Formula & Case & Method & Remark & Result \\
\hline
clean Ir(111) single-crystal surface & ordered monolayer of the sulfonic acid C6H6O3S (R-SO3H → RSO3* + ½ H2, R = phenyl), grafting density 4.49 molecules/nm², 2 per simulation cell & BEEF-vdW on rev-vdW-DF2 geometries & not checked against measurements; a thicker slab probably binds a little more strongly & reaction energy per molecule (from the uncoated surface and the gas, negative if favourable) -0.58 eV \\
bare ZrN(100) & ordered monolayer of the thiol C18H38S (R-SH → RS* + ½ H2, R = octadecyl), 3.82 molecules per nm², 2 per cell & BEEF-vdW on rev-vdW-DF2 geometries & not checked against measurements & reaction energy per molecule (from the uncoated surface and the gas, negative if favourable) -2.78 eV; work function of the uncoated surface 2.71 eV \\
bare WC(0001), ending in W & ordered monolayer of the thiol C12H26S (R-SH → RS* + ½ H2, R = dodecyl), 3.9 molecules per nm², 2 per cell & rev-vdW-DF2 & not checked against measurements & reaction energy per molecule (from the uncoated surface and the gas, negative if favourable) -3.53 eV; reaction energy per area (from the uncoated surface and the gas, negative if favourable) -13.8 eV/nm²; work function of the uncoated surface 5.13 eV \\
hydroxylated α-Al2O3(1-102), with 4.1 terminal OH and 4.1 bridging OH per nm² & ordered monolayer of the aminosilane C10H17NSi (O-H* + R-SiMe2(NMe2) → O-SiMe2R* + HNMe2, R = phenyl), 2.05 molecules per nm², 1 per cell & optB88-vdW on rev-vdW-DF2 geometries & not checked against measurements & reaction energy per molecule (from the uncoated surface and the gas, negative if favourable) -1.49 eV \\
clean rutile TiO$_{2}$(110) & ordered monolayer of the carboxylic acid C9H18O2 (R-COOH → RCOO* + H*, R = octyl, H* on a surface anion), grafting density 3.49 molecules/nm², 2 per simulation cell & rev-vdW-DF2 & not checked against measurements; sensitive to the slab's thickness & reaction energy per molecule (from the uncoated surface and the gas, negative if favourable) -2.18 eV; reaction energy per area (from the uncoated surface and the gas, negative if favourable) -7.6 eV/nm² \\
clean Al(111) single-crystal surface & ordered monolayer of the phosphonic acid C6H7O3P (R-PO(OH)2 → RPO3* + H2, R = phenyl), grafting density 4.15 molecules/nm², 2 per simulation cell & rev-vdW-DF2 & not checked against measurements; a thicker slab binds a little more weakly & reaction energy per molecule (from the uncoated surface and the gas, negative if favourable) -3.54 eV; reaction energy per area (from the uncoated surface and the gas, negative if favourable) -14.7 eV/nm² \\
clean Pt(111) single-crystal surface & ordered monolayer of the carboxylic acid C5H10O2 (R-COOH → RCOO* + ½ H2, R = butyl), grafting density 5 molecules/nm², 1 per simulation cell & BEEF-vdW on rev-vdW-DF2 geometries & not checked against measurements & reaction energy per molecule (from the uncoated surface and the gas, negative if favourable) -0.14 eV; work function of the uncoated surface 5.92 eV \\
clean Ta(110) single-crystal surface & ordered monolayer of the carboxylic acid C12H22O2 (R-COOH → RCOO* + ½ H2, R = undec-10-enyl), grafting density 5.21 molecules/nm², 2 per simulation cell & r2SCAN+rVV10 on rev-vdW-DF2 geometries & not checked against measurements; a carboxylate has bent over, and binds through its carbon too & reaction energy per molecule (from the uncoated surface and the gas, negative if favourable) -4.32 eV \\